r2SCAN meta-GGA gives Ag4S2F3 [C2/c] a V_zz at the S nucleus of 18.3 ×10²¹ V/m², an EFG asymmetry (S) of 0.42, a magnitude of C_Q(S) of 30.7 MHz and a highest ν_NQR(S) of 15.8 MHz. r2SCAN meta-GGA predicts that NaFeNbS₃ [P2₁/m] has a conduction-band effective mass of 0.78 m_0. r2SCAN+rVV10 predicts that K₂TlRuCl₆ [P-1] has a conduction-band effective mass of 2.20 m_0. HSE06 hybrid DFT gives Sr₄CaFe₅O₁₅ [P4/m] a calculated spin-resolved band gap (one channel) of 1.84 eV. r2SCAN meta-GGA gives Sc₅Ag₃ [P4/mmm] a formation energy per atom of -0.19 eV per atom. r2SCAN meta-GGA predicts that Ag₅S₂F₂ [C2/m] has a lightness (L*) of 48, an a* of -2, a b* value of -11 and a metric chroma C*_ab of 11. r2SCAN meta-GGA gives BaCaZnSn [F-43m] a Sn 5p orbital occupancy per atom of 4.2 and a Sn 5p-band center vs. VBM (occupied states) of -1.30 eV. r2SCAN meta-GGA gives LaIr₂P [P6₂22] an absorption cross section per unit volume of a small sphere in water from 400 to 700 nm of 10 μm²/μm³ and an absorption cross section per unit volume of a small sphere in water from 700 to 1350 nm of 3.2 μm²/μm³. r2SCAN shifted to the HSE06 gap predicts that SrMgPH [R-3m] has a static refractive index n(0) of 2.34, an ε_∞ of 5.47, a n at 589 nm of 2.52, a long-wavelength Δn of 0.052, a birefringence Δn at 589 nm of 0.084 and a direct absorption onset at α = 1 μm⁻¹ of 3.07 eV. HSE06 hybrid DFT predicts that GaF₃ [Cmcm] has a calculated min. direct gap of 7.73 eV and a calculated band-gap energy (incl. SOC) of 7.73 eV. In experiments on GaF3 (R-3c), the band gap is 9.8 eV. In experiments on GaF3 (rhombohedral, R-3c), the band gap is 9.6 eV. r2SCAN meta-GGA predicts that CaCuAl2 [Cmcm] has an average Bader charge of Ca of 1.34 e, an average Bader charge of Cu of -2.47 e and an average Bader charge of Al of 0.57 e. r2SCAN meta-GGA gives the 119Sn Mössbauer resonance in Ca₂HfSnN₄ [P2/m] an isomeric shift of Sn referred to CaSnO₃ or SnO₂ of 0.66 mm/s, a Sn quadrupole splitting of -0.50 mm/s, a V_zz at the Sn nucleus of 5.93 ×10²¹ V/m² and an EFG asymmetry (Sn) of 0.35.